Calculated properties

* Si(100)-(2×1):Cl with one Cl on each dimer atom, etch step (*Ge)2SiCl2 + Cl(g) → (*Ge)SiCl3 + *Ge• (Cl• breaking the Si-Ge back bond, from the Si side; once the site has reacted with 1 Cl2; Ge in place of two of the site's Si neighbours), surface unit cell of 1.18 nm²: HSE06-D3(BJ)//r2SCAN+rVV10 with a ωB97M-V cluster correction (remark: not checked against measurements; includes the strain of a crowded layer; without the halogen atom's spin-orbit coupling) adsorption energy before reaction (negative if bound) -0.24 eV
* Si(001)-(2×1):H with one Ge atom in the nearest like top-layer position not directly bonded to the reaction site, which is itself not part of the H coverage, reaction SiH2Cl2(g) → SiH2Cl* + Cl* (dissociative adsorption) at the two atoms of one dimer (bare Si and bare Si), surface cell area 2.36 nm²: HSE06-D3(BJ)//r2SCAN+rVV10 with a ωB97M-V cluster correction (remark: not checked against measurements) adsorption energy before reaction (negative if bound) -0.53 eV, reaction energy (from the separated reactants to the product) -2.41 eV
* hydroxylated (101) surface of α-cristobalite SiO2, 4.9 OH nm⁻², all single silanols, reaction O-MoCl4* + BH3 → O-MoHCl3* + BH2Cl (ligand swap with a co-reactant; following O-H* + MoCl5 → O-MoCl4* + HCl; the grafted Mo is bonded to one O of the surface), surface cell area 1.63 nm²: HSE06-D3(BJ)//r2SCAN+rVV10 (remark: not checked against measurements) adsorption energy before reaction (negative if bound) -1.03 eV, reaction energy (from the separated reactants to the separated products) -0.16 eV, reaction energy (from the separated reactants to the adsorbed products, before desorption) -0.91 eV, desorption energy of the gaseous product 0.76 eV
* GaN(10-10) surface terminated by one NH2 per top-layer Ga and one H per top-layer N, reaction N-H* + GaMe3 → N-GaMe2* + CH4 (first ligand exchange), surface cell area 0.99 nm²: RPBE//r2SCAN+rVV10 (remark: not checked against measurements) adsorption energy before reaction (negative if bound) 0.15 eV, reaction energy (from the separated reactants to the separated products) -0.56 eV, reaction energy (from the separated reactants to the separated products, at the best site found) -0.57 eV, reaction energy (from the separated reactants to the adsorbed products, before desorption) -0.43 eV, desorption energy of the gaseous product -0.13 eV
* Br-terminated Ge(100)-(2×1) (one Br per dimer atom), etch step (*Ge)2(*GeBr)GeBr + HBr(g) → (*Ge)(*GeBr)GeBr2 + *GeH (HBr breaking the Ge-Ge back bond), 1.28 nm² supercell: rev-vdW-DF2//r2SCAN+rVV10 (remark: not checked against measurements) adsorption energy before reaction (negative if bound) -0.20 eV, reaction energy (from the separated reactants to the product) 0.40 eV
* H-covered 4H-SiC(0001), reaction SiH4(g) + H* → SiH3* + H2(g) (exchange with a surface group; the molecule's Si atom gives one of its own H atoms to the leaving group, and takes the surface's) at a surface Si atom, 0.98 nm² cell: RPBE//r2SCAN+rVV10 (remark: not checked against measurements) adsorption energy before reaction (negative if bound) 0.06 eV, reaction energy (from the separated reactants to the separated products) 2.18 eV, reaction energy (from the separated reactants to the adsorbed products, before desorption) 2.19 eV, desorption energy of the gaseous product -0.01 eV
* (0001) surface of β-Si3N4 covered by 6.0 NH2 and 6.0 NH per nm², reaction N-H* + Zr(NMe2)4 → N-Zr(NMe2)3* + HNMe2 (first ligand exchange), surface cell area 1.50 nm²: r2SCAN+rVV10 (remark: not checked against measurements) adsorption energy before reaction (negative if bound) -0.94 eV, reaction energy (from the separated reactants to the separated products) -0.67 eV, reaction energy (from the separated reactants to the adsorbed products, before desorption) -0.80 eV, desorption energy of the gaseous product 0.13 eV
* InF3(01-12), ligand transfer F* + Hhfac → hfac* + HF, which hands hfac to a top In atom (originally bonded to 6 F), 1.17 nm² cell: ωB97M-V//r2SCAN+rVV10 (remark: not checked against measurements) adsorption energy before reaction (negative if bound) -0.84 eV, reaction energy (from the separated reactants to the adsorbed products, before desorption) -0.70 eV, reaction energy (from the separated reactants to the separated products, in the surface's lowest form found) -0.43 eV